Simulation summary

According to PET-OMAD-S (machine-learned potential), NbW2 (I4/mmm) has an atomic volume of 16.3 Å³/atom. According to r²SCAN, CsCl-type IrAl (biaxially strained by -1.5% in the (001) plane) has an atomic volume of 13.3 Å³/atom. At the PET-OMAD-S (machine-learned potential) level, YScIn2N4 (R-3m) shows an atomic volume of 12.6 Å³/atom. According to PET-OMAD-S+D3(BJ) (machine-learned potential), tetragonal NaZnAs (P4/nmm) has an atomic volume of 18.8 Å³/atom.